Computed values

W2IrRh (P4/mmm) / DFT (r2SCAN) / electron-phonon resistivity at 300 K: 8.1 uOhm cm
Rb2PdF5 (P4/mmm), at 2.5 GPa / DFT (PBEsol) (remark: without LO-TO splitting) / highest Γ-point phonon frequency: 548 1/cm
Sr2N2F (C2/c) / DFT (r2SCAN) / ΔHf: -1.69 eV per atom
Al4P3As (R3m), at 4 GPa / DFT (PBEsol) / V/N: 20.1 Å^3/atom
Fr3TeS (P-6) / DFT (r2SCAN) / crystal density: 5.558 g/cm^3 / average distance from each atom to its closest neighbor: 3.377 Å / lattice constant a: 9.680 Å / lattice parameter c: 6.102 Å / mean S NN distance: 2.126 Å
Sc2HfIr2 (P-3m1) / HSE12s / K0: 146 GPa
CdBe2STe2 (C222) / HISS / computed minimum vertical band gap: 1.587 eV / direction-averaged hole mass mh (harmonic mean): 0.305 m_e
Ca2SnS3 (Immm) / PET-OMAD-S (machine-learned potential) / V/N: 23.0 Å^3/atom
InSi5 (P4/mmm), on the lattice of InAl5 / optB88-vdW / density of states within about 0.2 eV of the Fermi energy: 0.485 states/eV per atom
TiV2Mo (F-43m) / DFT (PBEsol) / V/N: 14.2 Å^3/atom
HfIn3N4 (Pm-3m), -0.8% biaxial strain in the (110) plane / GFN1-xTB (tight binding) (remark: without LO-TO splitting) / highest Γ-point phonon frequency: 325 1/cm
K2SiAs2 (Ibam) / rev-vdW-DF2 / V/N: 29.8 Å^3/atom